Computed values

| compound | system | theory | remark | result |
|---|---|---|---|---|
| interstitial hydrogen near the interface between amorphous Al2O3 and the underlying amorphous InGa3Zn2O8 | 1.9 Å inside a-Al2O3 from interface 1, coordinated by 1 O (q = +1) or 1 Ga (q = -1) | r2SCAN | one site in one model; one charge is only metastable; its depth differs with its charge; the same calculation in HSE06 missed its lab check | +1/-1 trap level above the valence band edge of amorphous InGa3Zn2O8 2.58 eV |
| interstitial H near the interface of amorphous HfO2 on amorphous InGa3Zn2O8 | 0.2 Å into the amorphous InGa3Zn2O8 from interface 1, bonded to 1 O at charge +1, bonded to 1 Hf + 1 Zn at charge -1 | HISS | one site in one model; a metastable level in HSE06; the same calculation in HSE06 missed its lab check | 0/-1 trap level above the valence band edge of amorphous InGa3Zn2O8 2.79 eV |